Simulation summary

Formula  Symmetry  Theory  Volume [A^3/atom]
Bi1 Cu1 In4  P4/mmm  HSE06  26.7